DFT results

[rev-vdW-DF2] bare Cu(110) substrate, ordered monolayer of the thiol C4H10S (R-SH → RS* + ½ H2, R = butyl), coverage 5.58 molecules nm⁻², 1 per surface cell (remark: not checked against measurements): work function of the unfunctionalized surface = 4.73 eV
[PBEsol ΔSCF on r²SCAN+rVV10 geometries] bixbyite Y2O3 exposing an adsorbate-free (111) plane, Cl atom (in Cl3Hf; bonded to Hf) of reacted HfCl4 (split into Cl3Hf (on O and Y) and Cl (on Y)), 0.52 nm⁻² coverage (remark: its lab check passed, but had no case like this; other products may be lower): Cl 2p3/2 core-level binding energy (CLBE, from the surface's pre-adsorption vacuum level, aligned to one measured peak) = 202.65 eV
[r2SCAN meta-GGA] SiO2 (space group P41212), α-cristobalite structure, in shear on (001) along [010], other stresses relaxed: volumetric strain at a shear strain of 1.4% = 0.0 %, volumetric strain at a shear strain of 2.4% = -0.2 %, volumetric strain at a shear strain of 3% = -0.2 %, volumetric strain at a shear strain of 3.5% = -0.3 %, volumetric strain at a shear strain of 4.4% = -0.4 %, volumetric strain at a shear strain of 5.2% = -0.5 %
[r2SCAN meta-GGA] amorphous indium gallium zinc oxide with an atomic ratio of In:Ga:Zn = 1:4:1, Ga atom (bonded to 4 O; 3.44 Å from the defect) at an O vacancy with one H 2.0 Å away (charge -1; as H on metal; the missing O was bonded to 1 In and 2 Ga; the metals nearest to the vacant site are Ga at 1.5 Å, In at 1.6 Å, Ga at 2.3 Å, Ga at 3.3 Å and Zn at 3.6 Å) (remark: not checked against measurements; a learned potential made the glass; metals trap two of the electrons, and in HSE06 such forms are almost never as stable as charge +1; without the cell's charged background, about 0.2 eV higher per unit of positive charge; with the core hole its sign may differ): Ga 1s BE shift (initial state only) vs. mean Ga BE of the defect-free film = 0.14 eV, initial-state Ga 1s core-level binding energy shift relative to the same atom in the defect-free structure = -0.02 eV
[r²SCAN+rVV10] Hf0.25Zr0.75O2 + 6.25 at.% Gd (cation basis), orthorhombic Pbca, antipolar, with 1.56% of O sites empty to balance the dopant charge, 0 GPa, Zr23Hf7Gd2O63 quasirandom supercell, single configuration: average Bader charge of Gd = 2.19 e, average Bader charge of Zr = 2.69 e, average Bader charge of Hf = 2.72 e, average Bader charge of O = -1.35 e
[RPBE on rescaled r²SCAN geometries] NbSi2 (space group P6222), C trapped at a vacancy of Nb (remark: not checked against measurements): base-10 logarithm of the number of vacancies per host atom needed to bind half of the carbon atoms at 100 °C = -13.5, base-10 logarithm of the number of vacancies per host atom needed to bind half of the carbon atoms at 400 °C = -7.9, base-10 logarithm of the number of vacancies per host atom needed to bind half of the carbon atoms at 800 °C = -5.3
[r²SCAN with half a core hole] amorphous indium gallium zinc oxide with an atomic ratio of In:Ga:Zn = 5:1:6, O atom (of those within 4 Å) whose 1s level changes most at an O vacancy (charge +2) (remark: such values missed their lab check; a learned potential made the glass; some sites aren't minima in HSE06; some sites include a lasting rearrangement of the glass): per-atom defect-induced shift of the O K-edge centroid, averaged over the 5 O sites coordinated by 1 In, 1 Ga and 2 Zn = -0.16 eV, ⟨ΔE_centroid⟩ (O K-edge XAS, same atom with defect minus without, mean over the 5 sites bonded to 1 In and 3 Zn) = -0.19 eV
[RPBE + harmonic transition-state theory on rescaled rev-vdW-DF2 geometries and vibrations] inward diffusion of N at the Al/Ru-terminated RuAl(110) surface, the most weakly bound atom of an adsorbed layer of 5.3 N atoms/nm² (4 per cell), with the others left on the surface, from its most stable site on the surface to that up to 2.15 Å deep (remark: not checked against measurements): log₁₀ rate constant (s⁻¹) at 200 °C = -2.0, log₁₀ rate constant (s⁻¹) at 300 °C = 0.6, log₁₀ rate constant (s⁻¹) at 400 °C = 2.5
[r²SCAN molecular dynamics] GaN (space group P63mc), recoiling Ga atom, hexagonal wurtzite lattice, struck atom bound to 4 nitrogen atoms, cell of 192 atoms at 0 K, knocked in the [0.91 -0.22 -0.69 -1] direction, 48° from heading straight for a bonded atom, initial line of flight missing the nitrogen atom 4.5 Å ahead by 0.9 Å (remark: not checked against measurements; from the kinematics of one head-on collision with a free atom): minimum incident Xe ion energy to transfer the threshold displacement energy (any surviving defect) = 31.3 eV, threshold electron energy for any lasting knock-on damage = 577 keV
[rev-vdW-DF2] cyclo[C(CH2CH3)CH(O)CHCHCH] adsorbed on Rh(100): Bader net charge Q_ads = -0.57 e, adsorption-induced work function change at a coverage of one adsorbate per 1.16 nm² = -0.91 eV, upper end of the adsorbate's harmonic vibrational spectrum = 3068 1/cm
[r²SCAN-D4//ωB97X-D3(BJ)] gas-phase dissociative ionization e⁻ + YEt2(NH2) → YEt2⁺ + NH2 + 2 e⁻ (remark: not checked against measurements): thermodynamic threshold (T = 0 K) = 9.16 eV
[rev-vdW-DF2] the reaction Ti(N(CH3)2)2Cl2* → Ti(N(CH3)2)Cl2* + N(CH3)2* on Al-terminated γ-TiAl(110) precovered with 7.3 Cl per nm², 1.37 nm² cell (remark: this method missed its lab check on clean surfaces' barriers; the layer has a lower arrangement that the search missed; the surface itself rearranges; counts from the reactant's rearranged layer; the top may be too high, as its layer is in a higher form than the reactant's; the search may have missed a lower arrangement of the layer; may include a further rebuilding of the surface; the layer is metastable; it binds differently on the clean surface): ETS(covered) − ETS(clean), both relative to the gas phase = 1.59 eV